At the r²SCAN level, oxygen vacancy with 2 incorporated hydrogen atoms near the interface of amorphous La2O3 on amorphous SiO2 (6.0 Å into the amorphous SiO2 from interface 1) (remark: one site in one model; a metastable level in HSE06; the passivant doesn't stay bonded at the defect; the same calculation in HSE06 missed its lab check) shows an E(+2/+1) − EV, with EV of amorphous La2O3 of 1.44 eV. At the r²SCAN on HSE06 geometries level, a W-on-Hf substitution next to a Sr-on-Hf substitution in m-HfO2 (charge -1, spin 1/2, about C1 symmetry, nucleus: Hf with 7 O at 2.06 to 2.26 Å, 3.45 Å from the atom with the most spin) (remark: hardly checked against measurements for such a metal; the isotropic part lacks core polarization) shows an isotropic hyperfine coupling constant of ¹⁷⁷Hf of 7.60 MHz and a ¹⁷⁷Hf anisotropic hyperfine parameter b (A∥ = a + 2b) of -0.19 MHz. According to PBE0-D3(BJ)//ωB97X-D3(BJ), gaseous BMe2(OPh) (name: dimethyl(phenoxy)borane) (remark: not checked against measurements) has a vertical IE of 8.69 eV and an adiabatic ionization energy of 8.17 eV. According to transition-state theory on rev-vdW-DF2//r²SCAN+rVV10, the reaction O-H* + Si3H8 → O-SiH2(SiH3)* + SiH4 (first ligand exchange) on hydroxylated α-Al2O3(0001) surface bearing 15.3 bridging OH per nm² (1.37 nm² cell) (remark: r2SCAN+rVV10 missed its lab check on barriers) has a log10(r/s⁻¹) per free site from the gas at 1 Torr and 100 °C of -13.1, a log10(r/s⁻¹) per free site from the gas at 1 Torr and 200 °C of -10.4, a log10(r/s⁻¹) per free site from the gas at 1 Torr and 300 °C of -8.6, a log10(r/s⁻¹) per free site from the gas at 1 Torr and 400 °C of -7.3, a log10 surface reaction rate constant (s⁻¹, from the adsorbed state, 100 °C) of -6.9 and a log10 surface reaction rate constant (s⁻¹, from the adsorbed state, 200 °C) of -2.9.